Computed values

Crystal & Symmetry & Case & Method & Remark & Result \\
\hline
capacitor at V = 0 (film: wurtzite AlN (0001), both electrodes: TiN (111) with Ti termination) & - & 8 cation planes thick, rock-salt TiN strained to fit the film, abrupt single-domain model, with 2/3 N added for each outermost cation at its top interface, at the bottom electrode & PBEsol with a finer k-mesh on r²SCAN+rVV10 geometries & the same calculation in r2SCAN+rVV10 missed its lab check; an electrode reconstructed; includes any change in the interface's bonding & change in the interfacial barrier EC − EF on ferroelectric switching (P away from minus toward the electrode) -0.31 eV \\
Ni3/4H-SiC(0001):H (one H on each top-layer Si) & - & best structure found, including reacted configurations & r²SCAN+rVV10 & it reacts with the surface, and a lower structure may well be missing & closest Ni···Ni contact within the cluster 2.53 Å; distance to the nearest surface H atom 1.57 Å; Q_Bader of the cluster 0.11 e; Σm_Hirshfeld over the cluster atoms (spin only) 0.0 μ_B; cluster adhesion energy referenced to the unrelaxed gas-phase cluster in its supported shape (positive means bound) 6.41 eV \\
PtAl2 & Fm-3m & Li on Al's site & RPBE on r²SCAN geometries & not checked against measurements & solution energy of Li relative to bulk Li and bulk Al 0.72 eV \\
OH-terminated monoclinic HfO2(001) (7.6 bridging OH nm⁻²) & - & band of the bend of OH bonded to two Hf (the highest in wavenumber of 3 such; one mode per cell) at the reacting site before the step O-H* + O-HfCl3* → (O)2HfCl2* + HCl (earlier: HfCl4 binds at O-H and loses Cl as HCl; one surface proton had also moved), in-plane cell area of 1.1 nm² & rev-vdW-DF2 & not checked against measurements & absolute IR intensity A per cell (E-field perpendicular to the surface) 0.0 km/mol \\
ordered Mg0.125Zn0.875Se & F-43m, no. 216 & Bi atom occupying a Se lattice site, ordered alloy, 16e site, 4 Zn neighbours at a mean 2.47 Å & DD-RSH-CAM & this method missed its lab check on levels & PL band width W(300 K) for hole capture by the -1 state 0.34 eV \\
V2N & P-31m, no. 162 & Zn at an interstitial site & PBEsol on r²SCAN geometries & not checked against measurements & dissolution energy of Zn, referenced to bulk Zn 5.31 eV \\
non-crystalline In–Ga–Zn oxide with [In]:[Ga]:[Zn] = 5:1:6 & - & In atom (neighbours O at 2.08, 2.11, 2.24, 2.26, 2.27 and 2.29 Å; nearest metal In at 3.07 Å; 2.6 Å from the defect) at interstitial H (charge +1; as a hydroxyl; nearest metals In at 2.4 Å, Zn at 2.5 Å, In at 2.6 Å, In at 2.7 Å and In at 3.0 Å) & HSE06 on r²SCAN geometries & such values missed their lab check, which had only other elements; a learned potential made the glass & C_Q(¹¹⁵In) -256 MHz; η (EFG) 0.24 \\
undercoordinated C site (three Si neighbors, one dangling bond) to which F has been added near the boundary between SiO2 and the polar planes of 4H-SiC (model 3) & - & d = 0.9 Å into 4H-SiC, interface 2: SiO2/C-face 4H-SiC(000-1) & DFT-r2SCAN & one site in one model; the site was built around H, so may be tight; a lower structure may be missing; not checked against measurements & passivation reaction energy Er w.r.t. F2 molecules, with the Fermi energy at the centre of the 4H-SiC band gap (negative values exothermic) -2.80 eV; reaction energy for defect + HF → passivated defect + 1/2 H2 (negative if exothermic), Fermi level at midgap of 4H-SiC 0.02 eV \\